Computed values

Crystal  Symmetry  System  Theory  a-axis lattice thermal conductivity [W m-1 K-1]  Lattice thermal conductivity along the b axis [W m-1 K-1]  Lattice thermal conductivity along [001] [W m-1 K-1]
M'-LuTaO4  P2/c  at 600 K  r2SCAN meta-GGA  3.1  1.8  3.1